Simulation summary

RPBE ΔSCF on r2SCAN+rVV10 geometries gives a surface Ti atom (bonded to 5 N, and to Cl of the adsorbate; 0.1 Å below the adsorbate-free surface's top heavy atom; one of 2 alike) beside intact adsorbed AlMeCl2 on pristine TiN(100) (at a coverage of 0.86/nm²) (remark: its lab check passed, but had no case like this; its calibration, in a metal, may not carry over) a BE(Ti 2p3/2) relative to the Fermi edge with single-line experimental calibration of 454.80 eV.

r2SCAN ΔSCF on r2SCAN+rVV10 geometries predicts that a surface Ti atom (bonded to 5 O and H; 0.8 Å below the adsorbate-free surface's top heavy atom) beside intact adsorbed SiH3(NiPr2) on clean anatase TiO2(101) (at a coverage of 0.86/nm²) (remark: its lab check passed, but had no case like this; its calibration, in a metal, may not carry over; less sure, as electrons probably drifted into a level that the hole pulls down; less sure for a transition metal in a compound) has a BE(Ti 2p3/2) relative to E_vac of the surface prior to adsorption (single-line experimental calibration) of 463.19 eV.